Calculated properties

Compound & Symmetry & Theory & SOC-induced valence-band spin splitting [meV] & Valence-band linear Rashba/Dresselhaus spin-splitting coefficient [eV Å] & Conduction-band spin splitting [meV] & Spin-splitting parameter α of the conduction band [eV Å] \\
\hline
Rb3NbS4 & Pnma & r2SCAN with spin–orbit coupling & 0.00 & 0.00 & 0.00 & 0.00 \\